B1 MgS; RPBE; computed minimum direct energy gap 3.572 eV